Si3 Tc5 (I4/mcm, tetragonal) was studied in PBEsol, where its magnetic moment equals 0.00 Bohr magnetons per atom. As2 Nb3 Te1 (P-6m2, hexagonal) was studied in r2SCAN, where its magnetic moment equals 0.00 Bohr magnetons per atom. Within r²SCANh, AlRe3O12 (R3m) is found to have a computed direct band gap of 5.04 eV, a density ρ of 4.74 g cm⁻³ and a decomposition energy ΔE_d (compound minus competing phases) of 17 meV atom⁻¹. In1 K3 P2 (Ibam, orthorhombic) was studied in HSE06, where its atomic volume equals 31.7 Å3/atom. O4 Ti1 V1 (Pc, monoclinic) was studied in r²SCAN+U, where its computed E_g equals 1.26 eV. LuCu (Pnma) was studied in r²SCAN+rVV10, where its atomic volume equals 19.4 Å3/atom. Within r2SCAN, Al1 Fe3 Li1 N8 Si3 (P-4, tetragonal) is found to have a density ρ of 4.02 g cm⁻³, a decomposition energy ΔE_d (compound minus competing phases) of 115 meV atom⁻¹, an atomisation energy per atom of 5.29 eV/atom and a density of states at the Fermi level of 0.49 per eV per atom. Within r2SCAN, Co1 Fe4 Ga2(01-18) surface (R-3m, rhombohedral) is found to have a surface energy γ of 1.86 J m⁻². Ba1 O6 S2 (Pa-3, cubic) was studied in HSE06, where its computed direct band gap equals 7.76 eV, its density ρ equals 3.50 g cm⁻³ and its decomposition energy ΔE_d (compound minus competing phases) equals 94 meV atom⁻¹. NaCa2Y2AsS4 (C2/m) (start: r²SCAN) was studied in G0W0@r²SCAN, where its G0W0-corrected r2SCAN minimum direct band gap equals 1.93 eV and its minimum direct gap minus fundamental gap from G0W0 on top of r2SCAN equals 0.23 eV. C2 La1 S2 Y3 (R-3m, rhombohedral) was studied in HSE06, where its atomic volume equals 20.1 Å3/atom. Cu2 Hg1 Sn1 Te4 (I-42m, tetragonal) (temperature: 300, bands: hse06, doping: 20) was studied in Boltzmann transport in two models of scattering (r²SCAN's bands fitted to HSE06's, with spin-orbit coupling), where its two-signed Seebeck coefficient S (T = 300 K) equals -150 uV/K. Within HSE06, Ir1 O4 Sr1 (Cm, monoclinic) is found to have a computed direct band gap of 2.07 eV. Within r2SCAN, B4 Sc1 Ta1 (Pbam, orthorhombic) is found to have a compression modulus of 225 GPa. Within r2SCAN, C1 Fe17 Tb2(0 0 1) surface (C2/m, monoclinic) is found to have a surface energy γ of 1.91 J m⁻². NaCuAl2Te4 (I-4) was studied in r2SCAN, where its atomic volume equals 30.6 Å3/atom.